1. monoclinic HfO2 (P2_1/c, no. 14), barium–hydrogen complex (Ba_Hf–H_i), total magnetic moment 0 μB for q = +1 and 1 μB for q = 0: DD-r²SCAN (remark: one charge is never the lowest (negative U); the host also self-traps holes; such values missed their lab check) vertical photoionisation energy for hole release from charge state +1 5.94 eV
2. (101) surface of α-cristobalite SiO2 with a single-silanol density of 4.9 nm⁻², C atom (in a molecule with no bond to the surface; bonded to H, 2 C and Ru; C-C 1.41 to 1.42 Å, C-Ru 2.22 Å; one of 6 alike) of intact adsorbed (benzene)(1,3-cyclohexadiene)ruthenium, surface coverage 0.61 nm⁻²: r²SCAN ΔSCF on r²SCAN+rVV10 geometries (remark: not checked against measurements) core-level C 1s binding-energy shift (relative to C bonded to H, 2 C and Ru in gaseous Ru(C6H6)(chd), a mean over 6 such atoms) 0.06 eV, initial-state part of the C 1s shift (relative to C bonded to H, 2 C and Ru in gaseous Ru(C6H6)(chd), a mean over 6 such atoms) 0.56 eV, final-state (screening) part of the C 1s shift (relative to C bonded to H, 2 C and Ru in gaseous Ru(C6H6)(chd), a mean over 6 such atoms) -0.50 eV